Computed values

* 4H-SiC(0001) surface with each topmost Si atom terminated by one H atom, etch step (*C)3SiH + CF3(g) → (*C)3Si• + CHF3(g) (CF3• taking H), simulation cell of 0.98 nm²: r2SCAN+rVV10 (remark: on the hexagonally stacked one of this polytype's two terraces) highest occupied level of the slab (before the step, relative to vacuum) -6.13 eV, lowest unoccupied level of the slab (before the step, relative to vacuum) -3.29 eV, change in the cell's outward dipole (at the transition state, from the surface before the step) -0.14 e Å
* hexagonal La2O3, lanthanum–oxygen divacancy (V_La–V_O), charge -2, spin 1/2, on the O site with 4 La at a mean 2.39 Å, about Cs symmetry, nucleus: La with 7 O at 2.37 to 2.73 Å, 6.17 Å from the atom with the most spin: r2SCAN on HSE06 geometries (remark: the isotropic part lacks core polarization) isotropic ¹³⁹La hyperfine coupling a 18.6 MHz, axial ¹³⁹La hyperfine coupling b (A∥ = a + 2b) 1.99 MHz
* dissociative electron attachment to gas-phase BF2I yielding F⁻ and BFI: r2SCAN-D4//ωB97X-D3(BJ) (remark: not checked against measurements) thermochemical threshold energy at 0 K 3.64 eV
* clean Ge(001)-2×1, reaction Si (adatom) + Ge (top layer) → Si (top layer) + Ge (adatom) (an adatom's exchange into the top layer), 2.56 nm² cell: rev-vdW-DF2//r2SCAN+rVV10 (remark: not checked against measurements) activation barrier 0.61 eV, reverse barrier 0.75 eV
* 2×1-reconstructed Ge(100) with both atoms of each dimer terminated by one H apiece, reaction Ge-H* + SnCl4 → Ge-Cl* + SnHCl3, A = 1.28 nm² per cell: HSE06-D3(BJ)//r2SCAN+rVV10 (remark: not checked against measurements) reaction energy (from the separated reactants to the adsorbed products) -0.60 eV, reaction energy (from the separated reactants to the separated products) -0.12 eV, desorption energy of the gaseous product 0.48 eV
* 3C-GaP, Fe at an interstitial site (Fe_i): r2SCAN meta-GGA Bader charge of the Fe atom (defect charge +2) 0.76 e, Bader charge of the Fe atom (defect charge +1) 0.59 e, Bader charge of the Fe atom (defect charge 0) 0.37 e
* elementary step SiH4* → SiH3* + H* on N(CH3)2-covered Mo(110) with 4.5 preadsorbed N(CH3)2 per nm², in-plane cell area 1.12 nm²: harmonic transition-state theory on RPBE//rev-vdW-DF2 (remark: the layer rearranges into a higher form than its reference, and a lower one may exist) log10 of the backward rate constant in s⁻¹ (300 °C, per site at unit coverages) 3.6, log10 of the reaction probability per collision from the gas (300 °C, if the layer doesn't block it) -3.2
* wurtzite BeO (P6_3mc), substitutional F impurity at the O site neighboring H at an interstitial site (F_O–H_i), lowest-energy configuration for each charge state: HSE06 hybrid DFT (remark: the pair may not be bound; not checked against measurements) change in formation energy at a hydrostatic volume change of -1.5% (charge +2, Fermi level at the valence band top) 161 meV, change in formation energy at a hydrostatic volume change of +1.5% (charge +2, Fermi level at the valence band top) -164 meV, change in formation energy at -2% biaxial strain in the (001) plane (charge +2, Fermi level at the valence band top) 327 meV, change in formation energy at +2% biaxial strain in the (001) plane (charge +2, Fermi level at the valence band top) -125 meV, change in formation energy at -1% strain under uniaxial stress along [100] in the most favourable orientation (charge +2, Fermi level at the valence band top) 43 meV, change in formation energy at +1% strain under uniaxial stress along [100] in the most favourable orientation (charge +2, Fermi level at the valence band top) -33 meV
* a-TiO2 surface terminated by OH (4.1 nm⁻²), with Ru(PhEt)(Et-chd) anchored through Ru to the O of a surface O-H group whose H has moved to the Et-chd ligand, reaction Ru(PhEt)(Et-chd·H)* + H2 → RuH(PhEt)(Et-chd·H)* + H* (with that H on an atom that held the fragment), A = 1.46 nm² per cell: r2SCAN+rVV10 (remark: a product has no bond to the surface, and might desorb; one patch of a glass that a learned potential made; other bonds change too; the precursor's own reaction is doubtful) length of the new H-O bond in the product 0.99 Å, length of the new Ru-H bond in the product 1.60 Å
* HfO2/SiO2/Si0.75Ge0.25(001) (channel strained to Si), mean line of the regular Ge atoms inside the Si0.75Ge0.25 in a stack: r2SCAN ΔSCF on HSE06 geometries (remark: one small model of the interface; the alloy is an ordered stand-in) difference of the Ge 2p binding energy from that of gaseous GeH4 (the solid's counted from the valence band maximum of Si0.75Ge0.25, and the gas's from the vacuum level) -7.84 eV
* amorphous Si3N4 with 4.3 NH2 and 4.3 NH per nm², reaction N-H* + HfCp2Me2 → N-Hf(C5H5)2Me* + CH4 (HfCp2Me2 = bis(cyclopentadienyl)dimethylhafnium) at a full inhibitor layer of butanal (bound by butanal → C4H8O*; 0.9 per nm²), 1.16 nm² cell, gas at 10 Pa: transition-state theory on HSE06-D3(BJ)//r2SCAN+rVV10 (remark: not checked against measurements; its edge-sharing tetrahedra may be unusually reactive; one patch of a glass that a learned potential made; the slab has a lower form; with estimated vibrations) Arrhenius activation energy of the reaction from the adsorbed state (250 °C) 0.84 eV, log10 of the rate constant of the reaction from the adsorbed state in s⁻¹ (250 °C) 2.9, log10 of the reverse rate constant in s⁻¹ (250 °C) -7.5, log10 of the rate constant of desorption of the gaseous product in s⁻¹ (250 °C) 12.9, log10 of the reaction probability per collision (250 °C) -6.5
* dissociation of adsorbed CH into C* and H* on Ni(111): RPBE//rev-vdW-DF2 activation barrier from the adsorbed reactant 1.43 eV
* cobalt silicide CoSi2 (Fm-3m), freestanding 0.71 nm thick membrane with (100) surface orientation, made, 5-atomic-layer slab, Si termination on both surfaces, ordered Cl overlayer adsorbed on the upper one at a coverage of 7.1 atoms/nm², 300 K, current ∥ [011], atomic-sphere projection: r2SCAN meta-GGA share of the ballistic conductance (on the adsorbed Cl) 2.1 %, share of the ballistic conductance (layer 1 from the top, Si) 12.1 %, share of the ballistic conductance (layer 2 from the top, Co) 29.1 %, share of the ballistic conductance (layer 3 from the top, Si) 6.2 %, share of the ballistic conductance (layer 4 from the top, Co) 32.9 %, share of the ballistic conductance (layer 5 from the top, Si) 17.6 %
* rearranged form of bare monoclinic HfO2(001), recoil ejection of O from the surface, 10.43 eV O recoil perpendicular to and away from the surface, outermost site, 2 O–Hf surface bonds, cell area 1.06 nm², 0 K, one run: r2SCAN molecular dynamics gain in potential energy (at 68.89 fs) 9.57 eV
* amorphous In-Ga oxide (In:Ga = 1:5), H atom (nearest O at 0.994 and 2.52 Å; its O has Ga at 1.86 Å (which has 5 O), In at 2.14 Å (5 O)) at interstitial H (charge 0; as a hydroxyl; nearest metals Ga at 2.1 Å, Ga at 2.4 Å, In at 2.7 Å, Ga at 2.7 Å and Ga at 3.3 Å): HSE06 on r2SCAN geometries (remark: a learned potential made the glass; this form is never the stable one in HSE06) net s spin on the atom (in its PAW sphere) -0.002 electrons
* Al2O3/In-terminated InAs(001), model's 11 In atoms bonded to two As and two O in the InAs in a stack: PBEsol on HSE06 geometries (remark: atoms' shifts narrowly missed their lab check; one small model of the interface) mean initial-state In 3d binding-energy shift (relative to the mean line inside the InAs) -0.29 eV, lowest initial-state In 3d binding-energy shift (relative to the mean line inside the InAs) -0.84 eV, highest initial-state In 3d binding-energy shift (relative to the mean line inside the InAs) 0.15 eV
* clean W(110) surface, surface W atom (bonded to 10 W, and to C and O of the adsorbate; 0.1 Å above the adsorbate-free surface's top heavy atom) beside intact adsorbed acetone, areal coverage of 0.88 per square nanometer: PBEsol ΔSCF on r2SCAN+rVV10 geometries (remark: its lab check passed, but had no case like this) core-level W 4f7/2 binding energy (from the Fermi level, calibrated to one measured line) 31.32 eV, core-level W 4f7/2 binding-energy shift (relative to the substrate's own line) -0.07 eV
* O2 on the (111) surface of iridium precovered with 9.7 oxygen atoms per nm², in-plane cell area 1.03 nm²: r2SCAN+rVV10//rev-vdW-DF2 (remark: the same calculation in rev-vdW-DF2 missed its lab check on clean surfaces; the layer rearranges into a higher form than its reference, and a lower one may exist; the search may have missed a lower arrangement of the layer) adsorption energy (negative if bound) -0.48 eV, change in adsorption energy from the clean surface (positive if weaker) 1.07 eV
* amorphous Si28B6P4O75 (BPSG, 3 B : 2 P : 14 Si), reaction Si-O + H2 → Si-H + H-O of one molecule with one Si-O bond, one site chosen for a low-lying TS, d(Si–O) = 1.6 Å, ∠Si–O–Si = 149°, 4 O on the attacked Si, 2 Si on the leaving O: PBE0-D3(BJ) on r2SCAN+rVV10 geometries (remark: not checked against measurements; the glass is a bond-switching model) energy of the molecule beside the bond before it reacts (relative to the free gas and the empty glass) 0.11 eV
* dissociation of adsorbed AlH2 into AlH* and H* on Al-terminated RuAl(100): RPBE//rev-vdW-DF2 (remark: this method puts whole depositions too far uphill) reaction energy (each species adsorbed separately) 0.43 eV
* hydrogenated amorphous silicon carbide (SiC:H) with 42% H (modelled as Si40C44H60), reaction Si-CH3 + H2O → Si-OH + CH4 of one molecule with one Si-CH3 bond, at the bond with the lowest transition state found: r2SCAN+rVV10 (remark: barely checked against measurements; the glass is a bond-switching model; probably about 0.2 eV too low, to judge by coupled cluster on molecules) activation barrier (from the molecule's lowest state beside the bond) 1.75 eV
* non-crystalline In–Ga–Zn oxide with [In]:[Ga]:[Zn] = 3:1:1, O atom (bonded to 3 In and 1 Zn; 3.45 Å from the defect) at an O vacancy holding one H (charge +1; as H on metal; the missing O was bonded to 2 In and 2 Zn; nearest metals Zn at 2.0 Å, In at 2.1 Å, In at 2.4 Å, Zn at 2.6 Å and Zn at 3.1 Å): r2SCAN meta-GGA (remark: not checked against measurements; a learned potential made the glass; without the cell's charged background, about 0.2 eV higher per unit of positive charge; with the core hole its sign may differ) initial-state O 1s binding-energy shift (relative to its element's mean in the defect-free film) 0.18 eV, initial-state O 1s binding-energy shift (relative to the same atom without the defect) 0.28 eV
* low-density a-InGaZnO4 model with ρ = 4.75 g·cm⁻³, O atom (bonded to 2 In, 1 Ga and 1 Zn; 3.98 Å from the defect) at interstitial H (charge +1; as a hydroxyl; nearest metals Zn at 2.5 Å, In at 2.6 Å, Ga at 2.6 Å, Zn at 2.6 Å and Zn at 2.8 Å): r2SCAN meta-GGA (remark: not checked against measurements; a learned potential made the glass; includes a lasting rearrangement of the glass; without the cell's charged background, about 0.2 eV higher per unit of positive charge; with the core hole its sign may differ) initial-state O 1s binding-energy shift (relative to its element's mean in the defect-free film) 0.14 eV, initial-state O 1s binding-energy shift (relative to the same atom without the defect) -0.14 eV
* a-Al2O3 with a surface OH coverage of 7.2 per nm², reaction Mo(CO)6 → Mo(CO)5* + CO at a full inhibitor layer of HCOOH (bound by HCOOH + OH* → CHO2* + H2O; 4.5 per nm²), less one molecule per cell,, 1.11 nm² slab cell, gas phase at 10 Pa: transition-state theory on ωB97M-V//r2SCAN+rVV10 (remark: not checked against measurements; one patch of a glass that a learned potential made; the slab has a lower form; with estimated vibrations) log10 of the net rate per site in s⁻¹, ignoring competing reactions (150 °C) -7.4, log10 of the net rate per site in s⁻¹, ignoring competing reactions (250 °C) -5.9, log10 of the net rate per site in s⁻¹, ignoring competing reactions (350 °C) -4.9